First-principles data

DFT (PBE) predicts that YCuCoP2 (I-4m2) (-3% uniaxial strain along [001]) has a near-Fermi-level density of states (DOS, window half-width ≈ 0.2 eV) of 0.352 states/eV per atom, an E_strain of 6.558 meV per atom and a σ (uniaxial, tension positive) of -4.844 GPa. AM05 gives ScBP2 (#164) (at 7.5 GPa) a theoretical energy band gap of 0.00 eV.